[RPBE//rev-vdW-DF2] reaction 2 Ni(PF3)4(g) + 3 Al(C2H5)3(g) → Ni2Al3(s) + 8 PF3(g) + 9 C2H4(g) + 9/2 H2(g) (remark: this method missed its lab check, putting depositions too far uphill): electronic energy change of the reaction, ΔE = 6.87 eV, reaction free energy ΔG(T = 200 °C, pi = 1 bar for each gas) = -5.80 eV, reaction free energy ΔG(T = 300 °C, pi = 1 bar for each gas) = -8.07 eV, reaction free energy ΔG(T = 400 °C, pi = 1 bar for each gas) = -10.31 eV
[HISS] α-quartz SiO2 (P3221), N on O's site next to interstitial H, net spin 1 μB at charge -1 and 0 μB at charge -2, in a metastable form at charge -2 (remark: one charge is never the lowest (negative U); the pair isn't bound at some charges; the carrier changes its orbital on the way; one vibration describes it poorly; such barriers missed their lab check, and real ones can be far lower): classical electron trapping barrier from configuration-coordinate potential energy curves, defect charge -1 before capture = 0.64 eV
[r2SCAN] rhombohedral AlF₃, niobium dopant on an aluminum site (Nb(Al)): nearest-neighbour distance dNN of Nb (neighbour: F), charge +1 = 1.96 Å, displacement of Nb from the lattice site in charge state +1 = 0.00 Å, nearest-neighbour distance dNN of Nb (neighbour: F), charge 0 = 2.04 Å, displacement of Nb from the lattice site in charge state 0 = 0.00 Å, nearest-neighbour distance dNN of Nb (neighbour: F), charge -1 = 2.13 Å, displacement of Nb from the lattice site in charge state -1 = 0.00 Å
[HSE06] β-Si3N4 (P63/m), Al on Si's site next to Mg on Si's site, charge 0, spin 1/2, about C1 symmetry, nucleus: Al with 4 N at 1.79 to 1.96 Å, part of the defect, 4.65 Å from the atom with the most spin (remark: the isotropic part lacks core polarization): smallest-magnitude principal component of A(²⁷Al) = -0.14 MHz, aluminum-27 A-tensor principal value ranked second by magnitude = -0.77 MHz, principal ²⁷Al hyperfine coupling of largest magnitude = -0.81 MHz
[r²SCAN with half a core hole] amorphous In-Ga oxide (In:Ga = 2:1), O atom (neighbours Ga at 1.82 Å (which has 4 O), In at 2.07 Å (6 O), In at 2.19 Å (5 O)), defect-free, quenched sample 4, rearranged to a lower form, 1 eV broadening, energy scale calibrated to ZnO's measured peak (remark: such values missed their lab check; a learned potential made the glass): O K-edge absorption onset at a cross section of 0.25 Mb = 532.16 eV, O K-edge absorption centroid position in the 528–548 eV window = 538.78 eV, O K-edge NEXAFS peak position (1st of 4) = 533.8 eV, E_peak (O K-edge XAS, 2nd of 4 peaks) = 535.8 eV, energy of the 3rd of 4 peaks in the O K-edge XAS spectrum = 538.6 eV, X-ray absorption peak energy Ep (O K edge, 4th of 4 peaks) = 543.9 eV
[r²SCAN+rVV10] adsorbate-free Cu (111) facet, Sn atom (in C6H18N3Sn; bonded to 3 N, and to 3 Cu of the surface) of reacted Sn(NMe2)4 (split into C6H18N3Sn (on Cu) and C2H6N (on Cu)), adsorbate coverage of 0.67 per nm² (remark: other products may be lower): shortest Sn-N bond distance = 2.05 Å, largest bonded Sn–N distance = 2.22 Å, minimum adsorbate–substrate bond length d(Sn–Cu) = 2.61 Å, d_max(Sn–Cu) to the surface = 2.92 Å, height above the topmost non-hydrogen atom of the adsorbate-free surface = 2.3 Å
[TASK on r²SCAN geometries] BP (F-43m) at 6.25% Mg occupancy of the B site (2.7×10²¹ Mg atoms per cm³), non-SOC calculation, ordered array of neutral impurities, host at its undoped r2SCAN lattice constants (remark: not checked against measurements; the band is ill-defined at some k-points): spectral weight of the unfolded band at the Fermi surface = 52 %, Mg contribution to the band at the Fermi level = 3.4 %, pre-doping band weight on the replaced atom at EF = 2.6 %
[r²SCAN with a full core hole] amorphous Ga-Zn-O with Ga:Zn = 1:5, O atom (neighbours Zn at 1.82 Å (which has 3 O), Zn at 1.98 Å (4 O), Zn at 2.03 Å (4 O), Zn at 2.03 Å (4 O); 3.03 Å from the defect) at an O vacancy (charge +2; the missing O was bonded to 5 Zn; nearest metals Zn at 2.3 Å, Zn at 2.3 Å, Zn at 2.4 Å, Zn at 2.6 Å and Zn at 2.7 Å), spectral broadening 1 eV, measured ZnO peak used as the energy calibration standard (remark: not checked against measurements; a learned potential made the glass; includes a lasting rearrangement of the glass): O K-edge σ_abs at peak 1 of 4 = 1.01 Mb, σ_peak (O K-edge, 2nd of 4 peaks) = 0.87 Mb, O K-edge XANES peak cross-section (peak 3 of 4) = 0.50 Mb, O K-edge XAS intensity at the top of peak 4 of 4 (as a cross section) = 0.56 Mb